First-principles data

DFT-r2SCAN run on BaLi2O4Zn2 [P4/m] finished: density = 5.28 g/cm³, energy above competing phases = 8 meV/atom, cohesive energy = 4.20 eV/atom
DFT-r2SCAN run on iridium disulphide (IrS2) [Pbcn] finished: formation energy = -0.41 eV/atom; vs measured: IrS2 (Pnma): formation enthalpy = -138 kJ/mol
DFT-r2SCAN run on Ge4Mn6Sb2Sc [P6/mmm] finished: net magnetic moment = 0.00 μB/atom
GW (G0W0 from HSE06) run on β-BaP2Zn2, start: HSE06 finished: calculated band gap = 0.84 eV
DFT-r2SCAN run on Au7Cd [P-6m2] finished: calculated band gap = 0.00 eV
DFT-r2SCAN run on Fe3Ir4Si [P-3m1] finished: formation energy = -0.25 eV/atom
r2SCAN+U run on CuO6Sc2Ti [P21/c] finished: volume = 10.3 Å³/atom
DFT-HSE06 run on ZrI3 [Pmmn] finished: calculated band gap = 0.79 eV